Computed values

crystal & space group & functional & result & measured \\
\hline
Ca$_2$Ni$_7$ & R$\bar{3}$m & DFT-r2SCAN & volume 13.9 A^3/atom & - \\
(1 0 0)-oriented Ca$_2$Fe$_2$N$_3$ surface & C2/m & DFT-r2SCAN & work function Φ 3.44 eV & - \\
KSb$_3$O$_4$Cl$_2$ & Amm2 & Boltzmann equation in r2SCAN+rVV10 & coherence fraction κ$_C$/(κ$_P$ + κ$_C$) at 300 K from r2SCAN BTE calculations 13.49 %; max/min LTC anisotropy at 300 K (DFT-r2SCAN + BTE) 3.35; r2SCAN BTE phonon thermal conductivity κ$_{ph}$ in the direction of poorest heat conduction at 300 K 1.01 W/m-K; average frequency-normalised phonon linewidth at 300 K (Boltzmann transport, r2SCAN) 4.80 %; lattice thermal conductivity (κ$_{xx}$ + κ$_{yy}$ + κ$_{zz}$)/3 at 300 K (r2SCAN, BTE) 2.54 W/m-K & - \\
Ta$_5$B$_6$ & Cmmm & r2SCAN+rVV10 & net magnetic moment μ 0.00 μB per atom & - \\
Na$_5$Ag$_2$Tl$_5$ & R$\bar{3}$m & Meep, on r2SCAN & WGP extinction ratio at λ = 365 nm 19.5 dB; WGP transmittance T at λ = 365 nm 65 % & - \\
SrZn$_2$O$_3$ & Immm & DFT-r2SCAN & total (electronic + ionic) dielectric constant 21.4 & - \\
Cd$_2$SeS & Pna2$_1$ & r2SCAN+rVV10 & net magnetic moment μ 0.00 μB per atom & - \\
(1 1 8)-oriented Mg$_5$Te$_4$S surface & I$\bar{4}$m2 & r2SCAN+rVV10 & specific surface energy 0.55 J/m2 & - \\
Th3OsSe2 & C2/m & DFT-r2SCAN & G 24 GPa; Young's modulus 66 GPa & - \\
AgAlTe$_2$ & I$\bar{4}$2d & an optimally tuned hybrid with spin-orbit coupling & calculated band gap 2.32 eV & band gap 2.27 eV (chalcopyrite, direct) \\
CeTh$_3$O$_8$ & R$\bar{3}$m & DFT-r2SCAN & lattice thermal conductivity κ$_a$ at 300 K from r2SCAN BTE calculations 10.47 W/m-K; κ$_{lat}$,b (300 K, BTE, r2SCAN) 10.47 W/m-K; lattice thermal conductivity along the c axis at 300 K (BTE, r2SCAN) 9.32 W/m-K; Λ at κ$_{cum}$/κ$_L$ = 0.5 (r2SCAN phonon BTE, 300 K) 22.8 nm; κ$_L$ (avg., isotopically pure, 300 K, r2SCAN-BTE) 10.09 W/m-K; τ$_{4ph}$⁻¹/τ$_{tot}$⁻¹ for heat-carrying modes (r2SCAN-BTE, T = 300 K) 3.8 % & - \\
Be$_2$TeSe & I$\bar{4}$2d & r2SCAN+rVV10 & K$_0$ 70 GPa & - \\